DD-PBE0 on HSE06 geometries gives the P–Mg complex (P_Si–Mg_Si) in 4H-silicon carbide (P63mc) (4H polytype, charge +1, spin 1, on the quasi-cubic site of Si and the quasi-cubic site of Si, about C1 symmetry, nucleus: Si with 4 C at 1.85 to 1.88 Å, 1.85 Å from the atom with the most spin) a net spin within the atom's Voronoi cell of 0.003 electrons. HSE06 hybrid DFT predicts that the Mg–C complex (Mg_Al–C_N) in wurtzite aluminum nitride (P63mc) (in its lowest form at each charge) (remark: the spin is unsure; not checked against measurements) has a (0/-) acceptor level above the valence band of 1.26 eV, a shift per unit pressure of the (0/-1) defect level measured from the valence band edge, ET − EV of 0 meV/GPa and a pressure coefficient of the energy separation from the (0/-1) level up to the CBM of 44 meV/GPa.